Within r2SCAN, BiCa6Ni2 (space group Immm, orthorhombic) is found to have a free-carrier plasma frequency of 1.93 eV, a v_F,rms of 2.80 ×10⁵ m/s, a bulk resistivity × electron mean free path of 40.7 ×10⁻¹⁶ Ω m², a minimum unscreened plasma frequency of 1.49 eV, a maximum plasma frequency of 2.54 eV and a ρλ along the most favorable axis of 28.2 ×10⁻¹⁶ Ω m².